Calculated properties

Within HSE06//r2SCAN+rVV10, GaN(101̄0) whose top Ga and N atoms carry one OH and one H respectively, after adsorbing 8.1 HCl per nm² (0.99 nm² cell) (remark: a rebuilt layer, which a real surface needn't reach) is found to have a highest occupied state of the slab's upper half relative to the vacuum level of -8.81 eV and a lowest unoccupied eigenvalue of the upper half of the slab, aligned to the vacuum level of -5.00 eV.